DFT results

r2SCAN meta-GGA gives a chemically disordered alloy of Zn0.933Ca0.067Se [F-43m] an E_mix of 19.2 meV per atom, a regular solution parameter Ω of 0.618 eV per shared site, a density ρ of 5.06 g cm⁻³ and a volume in excess of the Vegard's law prediction of -0.2 %.
r²SCAN+U gives a chemically disordered alloy of NiW0.5Mo0.5O4 [P2/c] an E_mix of -0.1 meV per atom, a regular solution parameter Ω of -0.003 eV per shared site, a net spin moment m_s of 0.00 μB per atom, a density ρ of 6.81 g cm⁻³ and a volume in excess of the Vegard's law prediction of -0.1 %.
r²SCAN+rVV10 predicts that a chemically disordered alloy of Ga0.111Al0.889Sb [F-43m] has an E_mix of 1.4 meV per atom, a regular solution parameter Ω of 0.029 eV per shared site, a density ρ of 4.38 g cm⁻³ and a volume in excess of the Vegard's law prediction of 0.0 %.
r2SCAN meta-GGA predicts that a chemically disordered alloy of Gd0.5La1.5CuO4 [I4/mmm] has an E_mix of 5.8 meV per atom, a regular solution parameter Ω of 0.107 eV per shared site, a net spin moment m_s of 0.00 μB per atom, a density ρ of 7.04 g cm⁻³ and a volume in excess of the Vegard's law prediction of 0.1 %.
r2SCAN meta-GGA gives a chemically disordered alloy of MnPt0.75Ir0.25 [P4/mmm] an E_mix of 17.4 meV per atom, a regular solution parameter Ω of 0.185 eV per shared site, a net spin moment m_s of 0.00 μB per atom, a density ρ of 14.33 g cm⁻³ and a volume in excess of the Vegard's law prediction of 0.3 %.
r2SCAN meta-GGA gives a chemically disordered alloy of Sc5Si0.75Ga2.25 [P6_3/mcm] an E_mix of -7.9 meV per atom, a regular solution parameter Ω of -0.113 eV per shared site, a density ρ of 4.06 g cm⁻³ and a volume in excess of the Vegard's law prediction of -0.3 %.
r2SCAN meta-GGA gives a chemically disordered alloy of Ti2.5Sc2.5Ge4 [Pnma] an E_mix of 51.9 meV per atom, a regular solution parameter Ω of 0.374 eV per shared site, a net spin moment m_s of 0.12 μB per atom, a density ρ of 5.41 g cm⁻³ and a volume in excess of the Vegard's law prediction of 0.0 %.
r²SCAN+rVV10 predicts that a chemically disordered alloy of SnSe0.625Te0.375 [Pnma] has an E_mix of 11.3 meV per atom, a regular solution parameter Ω of 0.097 eV per shared site, a density ρ of 6.13 g cm⁻³ and a volume in excess of the Vegard's law prediction of 0.8 %.